Computed values

Sc5OsPd4 (space group P4/mmm) by HISS -> computed energy band gap 0.00 eV
orthorhombic Zr5Tl (space group Cmmm, No. 65), +2.4% biaxial strain parallel to (010), zero out-of-plane strain by OFR2 -> near-Fermi-level density of states (DOS, window half-width ≈ 0.2 eV) 1.266 states/eV per atom
hexagonal Zn4InAlO7 (space group P63/mmc, No. 194) by LAK -> electron band mass 0.28 m_e
cubic perovskite BaNbO3, (111) in-plane biaxial strain of +1% by PBEsol+DMFT -> maximum long-time d-shell magnetic moment in the paramagnetic phase 0.211 μ_B, largest instantaneous d-shell moment m_inst 1.490 μ_B, mass enhancement factor 1.252